First-principles data

1. SiO<sub>2</sub> α-quartz (0001) surface with 9.7 geminal SiOH per square nanometre after addition of 2.8 HF per square nanometre, one impact of a neutral 50 eV Ar atom, incident along the normal, on a line that passes 1.49 Å from H 2.4 Å above the top and 1.65 Å from O 1.6 Å above the top, slab at 0 K, at the moment of the greatest force on the projectile: r²SCAN (remark: not checked against measurements; one trajectory, not a mean) potential energy referenced to the undisturbed surface and a distant projectile 17.77 eV
2. p(2×2)-reconstructed clean Si(100) with buckled dimers, one impact of a neutral 12 eV H atom, incident along the normal, on a line that passes 1.79 Å from Si at the top and 0.84 Å from Si 1.4 Å below the top, slab at 0 K, at the moment of the greatest force on the projectile: r²SCAN (remark: not checked against measurements; one trajectory, not a mean) potential energy referenced to the undisturbed surface and a distant projectile 2.40 eV